Simulation summary

A (001)-oriented surface of TaInZn$_{2}$N$_{4}$ (I$\bar{4}$2m, No. 121) was studied in r2SCAN+rVV10, where its surface energy σ equals 1.89 J m⁻².
Within DFT-r2SCAN, a (100)-oriented surface of TiMnN$_{2}$ (Pna2$_{1}$, No. 33) is found to have a surface energy σ of 1.73 J m⁻².
Within DFT-r2SCAN, a (131)-oriented surface of Au$_{2}$PtBa$_{2}$ (Cmcm, No. 63) is found to have a surface energy σ of 0.52 J m⁻².
A (10$\bar{1}$1)-oriented surface of Ni$_{9}$Mg$_{2}$La (R$\bar{3}$m, No. 166) was studied in DFT-r2SCAN, where its surface energy σ equals 1.76 J m⁻².
The (013) surface of Hg3Zn7Si10As20 (C2) was studied in DFT-r2SCAN (remark: may be polar), where its surface energy σ equals 0.72 J m⁻².
A (100)-oriented surface of ZnNiSi (F$\bar{4}$3m, No. 216) (spin polarization neglected) was studied in DFT-r2SCAN, where its surface energy σ equals 1.35 J m⁻².
Within DFT-r2SCAN, the (011) surface of Ti2B2O7 (C2/c) is found to have a surface energy σ of 0.62 J m⁻².
A (11$\bar{2}$1)-oriented surface of TaTi$_{2}$B$_{6}$ (P6/mmm, No. 191) was studied in DFT-r2SCAN, where its surface energy σ equals 2.72 J m⁻².
Within r2SCAN+rVV10, a (111)-oriented surface of NiBa$_{2}$H$_{4}$ (Pnma, No. 62) (spin polarization neglected) is found to have a surface energy σ of 0.81 J m⁻².
Within DFT-r2SCAN, a (10$\bar{1}$1)-oriented surface of Au$_{3}$CuY$_{2}$Ca$_{2}$Si$_{4}$ (P$\bar{3}$m1, No. 164) is found to have a surface energy σ of 1.14 J m⁻².
A (11$\bar{1}$)-oriented surface of Zn$_{2}$BiLi$_{3}$O$_{6}$ (C2/m, No. 12) was studied in DFT-r2SCAN, where its surface energy σ equals 0.78 J m⁻².
A (100)-oriented surface of RhAlLa$_{2}$O$_{6}$ (P2$_{1}$/m, No. 11) was studied in DFT-r2SCAN, where its surface energy σ equals 1.59 J m⁻².